Simulation summary

[HSE03] tetragonal PuSbTe (P4/nmm): largest spin moment on one atom = 4.981 μB
[MS0] RbMoBr6 (R-3m): largest spin moment on one atom = 0.927 μB
[GGA-PBEsol] tetragonal Pt2ScZn2 (P4/mmm): bulk modulus = 137 GPa
[MACE-MPA-0 (machine-learned potential)] orthorhombic Li8O8SnZr (Amm2): lowest optical phonon at the zone centre (negative if imaginary) = 110.5 cm⁻¹
[GGA-PBEsol] scheelite GeHfO4, (110) in-plane biaxial strain of +2.4%, no out-of-plane cell relaxation: onset of strong absorption (10 per μm) = 4.365 eV, reflectance at 589 nm = 14.98 %, refractive index at 589 nm = 2.263, extinction coefficient at 589 nm = 0.000, refractive index at 193 nm = 2.815, extinction coefficient at 193 nm = 1.054
[rev-vdW-DF2] V2TiS4Se2 (P3m1): net moment = 0.17 μB per atom
[rev-vdW-DF2] BAsH5Br (Cmc21): onset of strong absorption (10 per μm) = 4.780 eV, reflectance at 589 nm = 9.875 %, refractive index at 589 nm = 1.917, extinction coefficient at 589 nm = 0.000, refractive index at 193 nm = 2.580, extinction coefficient at 193 nm = 0.881
[HSE] tetragonal BaMg2Si2Sr (P4mm), ε_[100] = -2.4%, uniaxial: density of states within about 0.2 eV of the Fermi level = 0.042 states/eV per atom